crystal & system & functional & result \\
\hline
abstraction SiCl(CH3)3(g) + NH2(g) → SiCl(CH2)(CH3)2(g) + NH3(g) & - & ωB97X-D3(BJ) & N-H distance (new bond in the second product) 1.01 Å; N-H Mayer bond order (new bond in the second product) 1.00; Hirshfeld charge on the N in the second product -0.33 e \\
the transition state of the gas-phase oxidative addition NbHCp2 + NH3 → NbH2(NH2)Cp2 & triplet path & ωB97X-D3(BJ) & N-H distance (breaking bond) 1.65 Å; N-H Mayer bond order (breaking bond) 0.28; Nb-N distance (forming bond) 2.16 Å; Nb-N Mayer bond order (forming bond) 0.55; Nb-H distance (forming bond) 1.82 Å; Nb-H Mayer bond order (forming bond) 0.64 \\